## a-InGaZnO4 obtained at a quenching rate of 270 K ps⁻¹, metal atom (of those within 4 Å) whose 1s level changes most at an O vacancy (charge +2)
LAK ΔSCF on r2SCAN geometries results
remark: not checked against measurements; a learned potential made the glass; without the cell's charged background, about 0.2 eV higher per unit of positive charge; most sites include a lasting rearrangement of the glass
Ga 2p BE shift vs. the defect-free film's Ga mean (average of 8 Ga sites): 0.73 eV
lowest Ga 2p binding energy shift among 8 Ga sites with respect to the Ga average in the defect-free film: 0.33 eV
XPS binding-energy shift of Ga 2p from the gallium average in the defect-free film (highest value among 8 sites where the probed atom is Ga): 1.36 eV
Zn 2p BE shift vs. the defect-free film's Zn mean (average of 11 Zn sites): 0.49 eV
lowest Zn 2p binding energy shift among 11 Zn sites with respect to the Zn average in the defect-free film: -0.37 eV
XPS binding-energy shift of Zn 2p from the zinc average in the defect-free film (highest value among 11 sites where the probed atom is Zn): 0.90 eV